Computed values

| crystal | symmetry | case | experiment | functional | remark | result |
|---|---|---|---|---|---|---|
| TaNi2Te3 | P21/m, #11 | - | - | r2SCAN+rVV10 | - | average volume per atom 22.9 Å³/atom |
| Ca7Ge3N2 | I4/mmm, #139 | (101) facet | - | r2SCAN meta-GGA | perhaps lowered by a distortion | surface energy σ 0.57 J/m² |
| CoAl4 | Cmmm | (001) surface, no spin | - | r2SCAN meta-GGA | - | surface energy σ 1.44 J/m² |
| Ga2Hf5N3 | R-3m, #166 | (01-18) facet | - | r2SCAN meta-GGA | - | surface energy σ 1.92 J/m² |
| Hf5Al3C | P63/mcm | (10-11) surface | - | r2SCAN meta-GGA | - | surface energy σ 2.14 J/m² |
| HfVW | Imma | - | - | r2SCAN meta-GGA | - | ΔH_f -0.10 eV atom⁻¹ |
| Zr8N8HI8 | Pmm2, #25 | - | - | r2SCAN+rVV10 | - | magnetization M 0.00 μ_B/atom |
| Cu2MgGeTe3S | Cm, #8 | - | - | HSE06+D3 | - | theoretical bandgap 1.19 eV |
| CuAu-ordered InGaSb2 | P-4m2 | (112) surface | - | r2SCAN+rVV10 | - | ionization energy 4.71 eV |
| Ca2Au3As | Fmmm, #69 | (101) facet | - | r2SCAN meta-GGA | - | work function φ 3.17 eV |
| Sb8Se9S3 | P-1, #2 | - | - | HSE06 hybrid DFT | - | theoretical E_g^dir 1.57 eV |
| La3AsO | Pm-3m, #221 | - | - | r2SCAN+rVV10 | - | theoretical density 7.10 g/cm³; formation energy with respect to competing phases 253 meV per atom; energy of cohesion 5.44 eV atom⁻¹; electronic density of states at the Fermi level N(E_F) 0.95 per eV per atom |
| CeCoAl4 | Pmma, #51 | (012) facet | - | r2SCAN meta-GGA | - | surface energy σ 1.43 J/m² |
| glaserite-type K3YV2O8 | - | - | - | r2SCAN meta-GGA | - | ΔH_f -2.80 eV atom⁻¹ |
| PdN6O14 | P21/c, #14 | - | - | r2SCAN meta-GGA | - | theoretical density 2.41 g/cm³; formation energy with respect to competing phases 45 meV per atom; energy of cohesion 3.65 eV atom⁻¹ |
| beta-diniobium carbide | P-31m, #162 | - | Nb2C (phase not stated): formation enthalpy -194.97 kJ/mol (298 K) | DFT (PBEsol) | - | ΔH_f -0.55 eV atom⁻¹ |
| Ta2NbOs | Fm-3m, #225 | (110) facet | - | RPBE | on (110), O next to Nb and Ta, H to Os and Ta | DFT-RPBE H2O dissociation barrier relative to the adsorbed molecule 0.41 eV; DFT-RPBE transition state energy for dissociative chemisorption of H2O -0.10 eV; RPBE energy of H2O fragments coadsorbed on neighboring sites -2.00 eV |
| SrRhBi2 | P4/nmm, #129 | - | - | r2SCAN+rVV10 | the magnetic order is undecided | magnetization M 0.10 μ_B/atom |
| CaH(BH4) | Pmn21, #31 | - | - | r2SCAN meta-GGA | - | theoretical bandgap 4.14 eV |
| Ge4SeS3 | P-1, #2 | - | - | a fit to the RPA's screening (on r2SCAN's bands) | - | range-separation parameter μ 1.25 Å⁻¹ |
| zinc oxysulfate | Cmcm, #63 | - | - | HSE06, of the electrons alone, at long wavelengths | - | optical birefringence 0.018; n 1.630 |
| BaNi3Si2 | P63/mmc, #194 | (0001) facet | - | learned potential, on a structure that it relaxed and DFT didn't | - | ML-potential ΔE_ads(CO) on the ML-relaxed, not DFT-relaxed, structure -1.01 eV |
| Na2MgSnS4 | I-4, #82 | - | - | r2SCAN+rVV10 | - | magnetization M 0.00 μ_B/atom |
| CaMg4Fe3P16O48 | P-1, #2 | - | - | r2SCAN+U | - | theoretical density 2.95 g/cm³; formation energy with respect to competing phases 9 meV per atom |
| Ti10Sn3Sb3 | P-62m, #189 | - | - | r2SCAN meta-GGA | - | shear modulus G 43 GPa; elastic modulus 114 GPa |
| Zr3ZnGa3 | Cmcm | (131) surface | - | r2SCAN meta-GGA | - | surface energy σ 1.77 J/m² |
| Ti2TaTl | P4/mmm, #123 | - | - | r2SCAN meta-GGA | - | theoretical bandgap 0.00 eV |
| ScHf3Zr2 | P-62m, #189 | (10-11) facet | - | r2SCAN meta-GGA | - | surface energy σ 2.04 J/m² |
| Sc5Zr3N8 | R-3m, #166 | Cl interstitial defect | - | r2SCAN meta-GGA | - | ΔM_tot of the cell on adding one Cl atom 0.00 μ_B |
| Cu2In2TeS3 | C2, #5 | - | - | the study of doping limits (r2SCAN+rVV10, against HSE06's band edges) | - | n-type doping limit (E_CBM − E_F) -0.09 eV; Fermi-level limit for hole doping, measured upward from the top of the valence band -0.15 eV; min(n-type doping limit below CBM, p-type doping limit above VBM) -0.15 eV |
| Y15SnSi16 | Cmm2, #35 | - | - | r2SCAN meta-GGA | - | magnetization M 0.00 μ_B/atom |
| SrCa(CO3)2 | P21/m, #11 | - | - | r2SCAN meta-GGA | - | shear modulus G 34 GPa; elastic modulus 88 GPa |